crystal  theory  valence offset (film less substrate) [eV]  conduction offset (film less substrate) [eV]
P4/mmm K2PtCl4(111) on P4/mmm K2PdCl4(111)  r2SCAN+rVV10 with HSE06 band edges  0.765  0.788
ZnTe (100)/NiO (100) junction  r2SCAN+rVV10 with HSE06 band edges  1.72  -0.878